Task: estimate the RPBE result for the (101) face of NiPtGe<sub>2</sub> (space group Pmn2<sub>1</sub>).
Answer: adsorption energy of H by RPBE -0.02 eV, adsorption energy of CH3 by RPBE 0.41 eV and adsorption energy of H less that of CH3 by RPBE -0.42 eV

Q: What does DFT (PBEsol) give for Pb2Sc5Zr2N6 (space group P63/mmc) (compare: mixture)?
A: The volume in PBEsol is 14.00 Å³ per atom and the formation energy in PBEsol is -1.649 eV per atom.